When O at an interstitial site in amorphous In-Ga-Zn oxide (In:Ga:Zn = 2:3:1 at. ratio) (site forming a peroxide in charge state 0, one O bonded to Ga (1.94 Å) and In (2.12 Å), the other to Ga (2.00 Å) and In (2.61 Å), Fermi level at the CBM, relative to ½O<sub>2</sub>) is calculated with HISS (remark: a learned potential made the glass; not checked against measurements, and a related check on crystals missed; one site in one model), the E^f (q = 0) is 1.22 eV.
We ran LAK on r2SCAN geometries on an O atom (bonded to 3 In; 3.08 Å from the defect) at interstitial H (charge -1; as a hydroxyl; nearest metals Zn at 2.4 Å, Ga at 2.5 Å, In at 2.5 Å, In at 3.0 Å and Ga at 3.2 Å) in amorphous In-Ga-Zn oxide (In:Ga:Zn = 2:2:1) (remark: such values missed their lab check; a learned potential made the glass; it may ionize in a larger cell; metals trap two of the electrons, and in HSE06 such forms are almost never as stable as charge +1) and found that its C_Q (e²qQ/h) of ¹⁷O is 4.05 MHz.
When interstitial lithium diffusion in NiSi (Pnma) (lattice constants ordered as b < a < c) is calculated with PBEsol on r2SCAN geometries (remark: not checked against measurements), the activation energy for migration in the [010] direction is 1.36 eV, the migration energy in the (100) plane is 1.53 eV, the activation energy for migration in three dimensions is 1.53 eV and the solution energy at the highest saddle point, relative to bulk Li is 2.90 eV.
When Sc-substituted wurtzite GaN (41.7% cation-site substitution) ((0001) film, ε<sub>xx</sub> = ε<sub>yy</sub> = -2%, single SQS cell (Ga<sub>28</sub>Sc<sub>20</sub>N<sub>48</sub>), single ferroelectric domain) is calculated with r2SCAN+rVV10, the clamped-ion piezoelectric constant e33 is -0.99 C/m², the internal-strain contribution to the piezoelectric constant e33 is 2.23 C/m² and the clamped-ion elastic constant C33 is 361 GPa.
When the decomposition of surface-bound N<sub>2</sub>H<sub>4</sub> to 2 surface-bound NH<sub>2</sub> fragments on the Ni(111) facet is calculated with RPBE//rev-vdW-DF2 (remark: not checked against measurements), the ΔE of reaction with adsorbates at infinite separation is -1.36 eV.
When a Hf atom (in C7H11HfO2; bonded to 2 O and 5 C, and to O of the surface) of the adsorbed product of the step O-Hf(MeCp)2(OMe)* + H2O → O-Hf(MeCp)(OH)(OMe)* + MeCpH (earlier: Hf(MeCp)2Me(OMe) binds at O-H and loses Me as CH4) on α-cristobalite SiO2(101) with 4.9 single silanols per nm² (coverage 0.61 per nm²) is calculated with HSE06 ΔSCF on r2SCAN+rVV10 geometries (remark: its lab check passed, but had no case like this; its calibration, in a metal, may not carry over; the product may have lower forms; less sure for a transition metal in a compound), the Hf 4f7/2 XPS peak position on a binding-energy scale zeroed at the adsorbate-free surface's vacuum level and calibrated with one measured line is 22.10 eV.
We ran binary-encounter-Bethe (BEB) theory on Hartree-Fock orbitals with an ωB97M-V threshold on gaseous SnI (name: tin monoiodide) (remark: not checked against measurements) and found that its total electron-impact ionization cross section at the peak is 10.6 Å² and its incident electron energy at maximum ionization cross section is 47 eV.
We ran ωB97M-V//ωB97X-D3(BJ) on gaseous CoCl2(PMe3) (name: dichloro(trimethylphosphine)cobalt) (remark: spin-contaminated) and found that its Cl 3p component of the MO emptied upon vertical ionization is 32 %, its P 3p component of the MO emptied upon vertical ionization is 32 %, its Co 3d component of the MO emptied upon vertical ionization is 18 %, its P 3s component of the MO emptied upon vertical ionization is 7 %, its H 1s component of the MO emptied upon vertical ionization is 5 % and its C 2p component of the MO emptied upon vertical ionization is 4 %.
When the (113) surface of NiSi2 (fluorite structure, unreconstructed, terrace ending in a whole Si-Ni-Si layer, vicinal to (111), third lowest-energy edge termination in PBEsol at midway chemical potentials, whose least coordinated atom is Ni with 4 neighbours, with 1 fewer Si atom per period than the crystal and its terraces would have) is calculated with PBEsol (remark: not checked against measurements), the surface formation energy (chemical potentials midway between the pure elements' limits) is 1.76 J m⁻².
When tetrakis(dimethylamido)hafnium adsorbed on a full inhibitor layer of butanoic acid (bound by nPrCOOH + NH2* → C4H7O2* + NH3; 4.3 per nm²), less one molecule per cell, on non-crystalline Si<sub>3</sub>N<sub>4</sub> with 4.3 surface NH<sub>2</sub> and 4.3 surface NH per square nanometer (simulation cell cross-section 1.16 nm²) is calculated with r2SCAN+rVV10 (remark: not checked against measurements; one patch of a glass that a learned potential made; the slab has a lower form), the E<sub>ads</sub> of the molecule (negative = bound) is -0.78 eV.
We ran r2SCAN+rVV10 on the 3-cation-layer free-standing (001) slab of α-PbO<sub>2</sub>-structured GeO<sub>2</sub> (Pbcn) (indices based on a 4.3 × 5.3 × 4.8 Å unit cell, bare surfaces) (remark: not checked against measurements; it may have no barrier to the lower form; only metastable) and found that its layer-averaged cation Bader charge (cation layer 1 from the surface, mean of top and bottom) is 2.44 e and its layer-averaged cation Bader charge (cation layer 2 from the surface, mean of top and bottom) is 2.59 e.
We ran DD-r2SCAN on the carbon–hydrogen complex (C<sub>O</sub>–H<sub>i</sub>) in m-HfO<sub>2</sub> (O site, CN = 4 (Hf), d<sub>avg</sub> = 2.20 Å, M = 1 μB (q = -2), 0 μB (q = -3)) (remark: one charge is never the lowest (negative U); the pair isn't bound at some charges; the host also self-traps holes; such values missed their lab check) and found that its vertical transition energy for radiative hole capture, initial charge state -3 is 2.71 eV and its vertical hole photoionization energy of the defect in charge state -2 is 4.72 eV.
We ran CCSD(T)//ωB97X-D3(BJ) on gaseous phenol and found that its vertical ionization potential is 8.70 eV and its IP_ad is 8.48 eV.
When an O atom (neighbours Zn at 1.98 Å (which has 4 O), Zn at 2.02 Å (4 O), Zn at 2.13 Å (4 O), In at 2.15 Å (6 O); 2.47 Å from the defect) at interstitial H (charge 0; as H on metal; nearest metals Zn at 1.7 Å, In at 2.1 Å, Zn at 2.4 Å, Zn at 2.9 Å and In at 3.0 Å) in a-InZnO (In:Zn = 1:1) is calculated with LAK on r2SCAN geometries (remark: a learned potential made the glass; the structure isn't a minimum in HSE06; this form is never the stable one in HSE06), the s-orbital spin population in the atom's PAW sphere is 0.004 electrons and the p component of the local spin magnetization in the PAW sphere is 0.109 electrons.
We ran DD-PBE0 on HSE06 geometries on the carbon–cobalt complex (C<sub>Si</sub>–Co<sub>i</sub>) in diamond cubic Si (charge 0, spin 1/2, about C2v symmetry, nucleus: Si with 4 Si at 2.33 to 2.40 Å and 1 Co at 2.34 Å, 2.34 Å from the atom with the most spin, mean of 2 alike) and found that its N↑ − N↓ in the atom's Voronoi cell is 0.026 electrons.
When monolayer In<sub>2</sub>Se<sub>3</sub> with the α-In<sub>2</sub>Se<sub>3</sub>-type structure (at +2% biaxial strain, uniform polarization reversal at fixed lattice, at the transition state) is calculated with r2SCAN+rVV10 (remark: not checked against measurements), the minimum bond length d(In–Se) for In in 6-fold coordination is 2.65 Å and the largest In–Se interatomic distance for In with 6 neighbours is 3.44 Å.
When N,N-dimethylaniline adsorbed on clean (111) surface of copper (simulation cell cross-section 0.88 nm²) is calculated with transition-state theory on r2SCAN+rVV10, the Arrhenius parameter E<sub>a</sub> of molecular desorption at 250 °C is 1.24 eV, the log₁₀ of the Arrhenius prefactor for desorption of the intact molecule, in s⁻¹, at 250 °C is 17.3, the common logarithm of k<sub>des</sub> in s⁻¹ for the molecularly adsorbed species leaving intact at 150 °C is 2.5, the common logarithm of k<sub>des</sub> in s⁻¹ for the molecularly adsorbed species leaving intact at 250 °C is 5.4, the common logarithm of k<sub>des</sub> in s⁻¹ for the molecularly adsorbed species leaving intact at 350 °C is 7.3 and the common logarithm of k<sub>des</sub> in s⁻¹ for the molecularly adsorbed species leaving intact at 450 °C is 8.6.
When gaseous Ru(MeCp) (name: (methylcyclopentadienyl)ruthenium) is calculated with CCSD(T)//ωB97X-D3(BJ) (remark: not checked against measurements), the IP_ad is 5.49 eV and the electron affinity (vertical) is 0.60 eV.
We ran DD-PBE0 on HSE06 geometries on nitrogen incorporated on the oxygen sublattice (NO) in bixbyite In<sub>2</sub>O<sub>3</sub> (charge 0, spin 1/2, about C1 symmetry, nucleus: In with 5 O at 2.14 to 2.27 Å and 1 N at 2.18 Å, 2.18 Å from the atom with the most spin) and found that its e²Qq/h of ¹¹⁵In is -88.2 MHz and its N↑ − N↓ in the atom's Voronoi cell is -0.006 electrons.
We ran r2SCAN on a free-standing 1.24 nm diameter [100] nanowire of TaAs (I41md) (24 atoms per repeat, as Ta12As12, 300 K, current along the wire) (remark: not checked against measurements; partly reconstructed from the ideal cut; magnetic here, unlike the bulk, perhaps spuriously; its moments gain little, and may vanish with more k-points; very sensitive to the Fermi level) and found that its Sharvin conductance is 1.62 G₀, its ballistic conductance per unit cross-sectional area is 0.104 ×10¹⁵ S/m², its ballistic conductance per unit area relative to bulk is 2.54, its bulk-normalized conductivity (CRTA, same τ as bulk) is 0.718 and its max(G<sub>up</sub>, G<sub>down</sub>)/G<sub>total</sub> in the ballistic limit is 53 %.
When a surface Ru atom (bonded to 9 Ru, and to O of the adsorbate; 1.1 Å below the adsorbate-free surface's top heavy atom; one of 2 alike) beside adsorbed atomic O on Ru(0001) surface with a 1/4 ML p(2×2) oxygen adlayer in hcp hollow sites (coverage = 0.99/nm2) is calculated with PBEsol ΔSCF on r2SCAN+rVV10 geometries (remark: a bond of the surface opens), the binding energy E<sub>b</sub> of the ruthenium 3d5/2 level with respect to the Fermi energy after calibration to one experimental line is 280.07 eV and the Ru 3d5/2 CLS relative to the substrate component is 0.08 eV.
We ran r2SCAN on an O atom (bonded to 2 Ga and 2 Zn; 3.34 Å from the defect) at an O vacancy (charge +2; the missing O was bonded to 2 Ga and 1 Zn; nearest metals Ga at 1.8 Å, Ga at 2.0 Å, Zn at 2.3 Å, Zn at 3.0 Å and Zn at 3.7 Å) in InGaZnO<sub>4</sub> in a low-density amorphous state at 5.24 g/cm³ (remark: such values missed their lab check; a learned potential made the glass; includes a lasting rearrangement of the glass) and found that its C_Q (e²qQ/h) of ¹⁷O is 3.74 MHz and its quadrupole asymmetry parameter η is 0.27.
We ran r2SCAN on r2SCAN+rVV10 geometries on free-standing wz-ZnO(0001) (bulk space group P6_3mc, thickness of 2 cation layers) (2×2 surface unit cell (36 Å²) with 2 each of OH⁻ and H⁺ adsorbed on the positive and negative sides, respectively) (remark: not checked against measurements; rough, as the bare film leaves this phase) and found that its reaction energy ΔE per +/− charge pair deposited on the surfaces of the adsorbate-free slab, with H<sub>2</sub>O as reactant (negative if downhill) is -0.744 eV.
When a Si atom (bonded to 3 O at 1.60 to 1.64 Å and 1 C at 1.88 Å; 1.3 Å into the amorphous SiO2 from the interface at the C face (000-1) of 4H-SiC) in a stack of SiO2 on the polar faces of 4H-SiC (model 3) is calculated with HSE06 (remark: one small model of the interface), the q_Si (IAO, ground state) is 1.65 e.
We ran transition-state theory on r2SCAN+rVV10 on a single Ru adatom on the Ta_0.75Pd_0.25 top layer of Ta(110) (remark: not checked against measurements; the added element's arrangement is assumed; the prefactor is assumed, and may be tenfold off) and found that its exchange rate per path with a surface atom at 25 °C is 0.0081 s⁻¹, its exchange rate per path with a surface atom at 100 °C is 6.6 s⁻¹, its exchange rate per path with a surface atom at 250 °C is 14000 s⁻¹ and its exchange rate per path with a surface atom at 400 °C is 930000 s⁻¹.
When SrTiO3 (Pm-3m) (cubic perovskite structure, in shear on (110) along [1-10], other stresses relaxed) is calculated with RPBE (remark: the same calculation in r2SCAN missed its lab check; in r2SCAN the structure is unstable, or nearly so, even before it's strained; earlier instabilities weren't tested), the τ<sub>ideal</sub> (true shear stress, first peak) is 17.6 GPa.
When L10 GaTi (P4/mmm) (structure optimized with r2SCAN) is calculated with PBEsol + Boltzmann transport with a constant mean free path (remark: the same calculation in r2SCAN missed its lab check), the n<sub>H</sub>(295 K) from the magnitude of the mean Hall coefficient is 62.5 ×10²² cm⁻³ and the Hall mobility μ<sub>H</sub> at 295 K per nanometer of mean free path is 0.105 cm2/V·s.
We ran r2SCAN on an O atom (bonded to 3 In and 1 Ga; 3.94 Å from the defect) at interstitial H (charge -1; as a hydroxyl; nearest metals In at 2.7 Å, In at 2.7 Å, In at 3.0 Å, In at 3.3 Å and In at 3.5 Å) in amorphous mixed oxide of indium, gallium and zinc in the atomic proportions 3:1:1 (remark: not checked against measurements; a learned potential made the glass; it may ionize in a larger cell; metals trap two of the electrons, and in HSE06 such forms are almost never as stable as charge +1; without the cell's charged background, about 0.2 eV higher per unit of positive charge; with the core hole its sign may differ) and found that its initial-state chemical shift of the O 1s binding energy from its mean in the defect-free film is 0.14 eV and its initial-state O 1s core-level binding energy shift relative to the same atom in the defect-free structure is 0.01 eV.
We ran a collision-limit estimate on PBE0-D3(BJ) on the gas-phase reaction TaMeCl4 → TaMeCl3 + Cl (remark: not checked against measurements) and found that its log10 of the upper limit to the high-pressure-limit rate constant (s⁻¹) at 200 °C is -23.5, its log10 of the upper limit to the high-pressure-limit rate constant (s⁻¹) at 300 °C is -16.4 and its log10 of the upper limit to the high-pressure-limit rate constant (s⁻¹) at 400 °C is -11.3.
When bis(diethylamino)silane adsorbed on a full inhibitor layer of butanethiol (bound by BuSH → C4H9S* + ½ H2; 5.9 per nm²), less one molecule per cell, on clean (110) surface of molybdenum (simulation cell cross-section 1.54 nm²) is calculated with rev-vdW-DF2//r2SCAN+rVV10 (remark: not checked against measurements), the E<sub>ads</sub> of the molecule (negative = bound) is -0.50 eV.
When a Ga atom (neighbours O at 1.82, 1.87 and 1.89 Å; nearest metal Ga at 2.97 Å; 1.66 Å from the defect) with the most spin in its sphere at an O vacancy (charge +1; the missing O was bonded to 3 Ga and 1 Zn; nearest metals Ga at 1.7 Å, Ga at 2.0 Å, Ga at 2.4 Å, Zn at 2.6 Å and Ga at 3.6 Å) in amorphous mixed oxide of indium, gallium and zinc in the atomic proportions 1:4:1 is calculated with LAK on r2SCAN geometries (remark: a learned potential made the glass; this form is never the stable one in HSE06), the s-orbital spin population in the atom's PAW sphere is 0.093 electrons, the p component of the local spin magnetization in the PAW sphere is 0.100 electrons and the d component of the site-projected spin magnetisation (PAW sphere) is 0.010 electrons.
We ran r2SCAN+rVV10 on one silver atom on an unsupported GaS monolayer with one sulfur vacancy on the upper side (at the top of the penetration barrier) and found that its out-of-plane position relative to the sheet centre plane is -1.28 Å, its Bader charge of Ag is 0.16 e, its Hirshfeld spin moment of Ag is 0.05 μB, its net spin magnetization is 1 μB, its shortest Ag–S distance d<sub>min</sub> is 2.38 Å and its shortest Ag–Ga distance d<sub>min</sub> is 2.39 Å.